DFT results

| compound | space group | case | method | remark | result | experiment |
|---|---|---|---|---|---|---|
| rhombohedral Co$_2$Cu$_2$Ni | R-3m | - | PET-OMat-S (machine-learned potential) | - | energy of formation 0.1 eV per atom | - |
| orthorhombic AgCs$_2$S$_4$V | Fddd | (010) surface plane, 10.5 Å film | PET-OMAD-S+D3(BJ) (machine-learned potential) | - | surface energy 0.5 J/m² | - |
| orthorhombic BiCs$_4$Cu$_2$Sb | Amm2 | neutral antimony antisite on the bismuth site, 32-atom cell, from the pure elements | SG4 | - | defect formation energy -0.3 eV | - |
| brookite O$_2$Ti | Pbca | - | GGA-PBEsol | - | energy of formation -3.1 eV per atom | formation enthalpy = -941.8 kJ/mol (brookite, 298 K) |
| orthorhombic Al$_2$InN$_6$Sc$_3$ | Pmmm | boron at the aluminum position, 1 in 8 | r2SCAN+SOC | doubtful: it includes the strain energy of another functional's geometry | substitution energy 2.8 eV | - |
| monoclinic Mo$_3$S$_7$TeW | Pm | bismuth at the molybdenum position (site 2 of 3), 1 in 12 | rVV10 | - | substitution energy 5.2 eV | - |
| tetragonal Cu$_2$GeSb$_2$SiZr$_2$ | P-4m2 | neutral copper antisite on the zirconium site, 32-atom cell, from the pure elements | DFT-LDA | doubtful: it includes the strain energy of another functional's geometry | defect formation energy 3.3 eV | - |
| orthorhombic NaP$_2$S$_6$Sc | Fdd2 | zirconium at the scandium position, 1 in 4 | RS-DDH | - | theoretical widest gap near the Fermi level 2.203 eV; theoretical gap between filled and empty levels 1.955 eV; net spin moment of the cell 1 μB; largest spin moment on one atom 0.536 μB | - |